## trigonal GaAl2Sb3 (P3m1, #156), neutral vacancy on the Al sublattice (V_Al) (site 1 of 2), 24-site supercell, all Δμ = 0 relative to the elemental phases
DFT (PBE) results
remark: doubtful: it includes the strain energy of another functional's geometry
formation energy: 1.86 eV

## MgSn2GeO4 (Pm)
rVV10 results
hole mass (harmonic mean over directions): 1.163 m_e
highest zone-centre vibration of the computed cell: 560.1 cm⁻¹

## NaOH, P substituting for O in a sheet, 25% P
DFT (PBEsol) results
net spin moment of the cell: 1 μB
largest spin moment on one atom: 0.311 μB

## Co2B (I4/mcm), (101) surface, 6.4 Å film
DFT (PBEsol) results
work function: 4.82 eV